Simulation summary

| Formula | System | Functional | Remark | Quadrupole coupling C_Q of ¹⁷O [MHz] |
|---|---|---|---|---|
| amorphous indium gallium zinc oxide with an atomic ratio of In:Ga:Zn = 5:1:6 | O atom (bonded to 1 In and 3 Zn; 3.57 Å from the defect) at an O vacancy holding two H (charge +2; as one H on metal and a hydroxyl; the missing O was bonded to 2 In and 1 Ga; nearest metals Ga at 1.7 Å, In at 2.1 Å, Zn at 3.2 Å, In at 3.3 Å and Zn at 3.4 Å) | LAK on r2SCAN geometries | such values missed their lab check; a learned potential made the glass | 1.79 |